Crystal, Case, Method, Remark, Result
(0001)-oriented β-Si₃N₄ with surface concentrations of 6.0 × 10¹⁴ NH₂/cm² and 6.0 × 10¹⁴ NH/cm², "C atom (in C7H9Ru; bonded to 2 H and 2 C) of the adsorbed product of the step N-H* + Ru(EtCp)2 → N-Ru(EtCp)* + EtCpH, coverage 0.67 per nm²", PBEsol ΔSCF on r2SCAN+rVV10 geometries, "its lab check passed, but had no case like this; the product may have lower forms", "core-level C 1s binding energy (from the vacuum level of the adsorbate-free surface, calibrated to one measured line) 289.36 eV"
"W(110), with half a layer of O in threefold hollows (2×1)", "etch step *W + *OH + HF(g) → *W-F + H2O(g) (HF turning OH into H2O; once the site has reacted with 1 HF), 1.13 nm² cell", RPBE//r2SCAN+rVV10, not checked against measurements; a better way to the gas may need less, "overall barrier (largest rise from any state to a later one, desorption included) 0.52 eV"
gaseous Ru(N2), name: (dinitrogen)ruthenium, ωB97X-D3(BJ), -, harmonic wavenumber (mode 1 of 4 in ascending order) 316 cm-1; harmonic wavenumber (mode 2 of 4 in ascending order) 318 cm-1; harmonic wavenumber (mode 3 of 4 in ascending order) 463 cm-1; harmonic wavenumber (mode 4 of 4 in ascending order) 2292 cm-1
pseudomorphic Re on Pd(110), 2 monolayers, r2SCAN+rVV10, the slab's magnetism may be an artefact, work function 4.70 eV; shortest distance from the first layer to substrate Pd 2.74 Å; Bader charge per atom of the first layer 0.24 e; magnitude of the top layer's Hirshfeld spin moment per atom 0.07 μB; top layer's d-band centre relative to the Fermi level -0.87 eV
CO₂ on the clean Ti-terminated TiN(111) surface, "coverage 1.08 per nm², intact", vdW-DF2, "the program warned about an electronic state; at best metastable, as a reacted form is lower in r2SCAN+rVV10", shortest bond from adsorbate C to surface Ti 2.17 Å
"aqueous conversion of [Fe(NH3)3(H2O)3]²⁺ (octahedral, quintet) to [Fe(NH3)3(H2O)3]²⁺ (octahedral, singlet)", -, ωB97M-V/SMD//B3LYP-D4 with no outer waters, not checked against measurements, standard Gibbs energy change at 25 °C 80.6 kJ/mol
rock-salt-structured MgO with Mg-site Be substitution (2 in 16 f.u.), "one quasi-random cell, (001) film clamped to the lattice of VN, space group P1, pseudocubic axes a ≤ b, single domain at 0 K and fixed strain", r2SCAN+rVV10 with PBEsol's Born charges and ε∞, "this method missed its lab check; r2SCAN+rVV10 misses the rise in permittivity seen in real (Be,Mg)O films", mean static permittivity 9.72; static permittivity normal to the film 10.9; static permittivity along a 8.60; static permittivity along b 9.61; static permittivity along c 10.9
wurtzite GaN with Be on 8.33% of the cation sites and Si on 8.33% of the cation sites, "stress-free, one quasi-random Ga40Be4Si4N48 cell", LDA, not checked against measurements, longitudinal sound speed along c at open circuit 8.37 km/s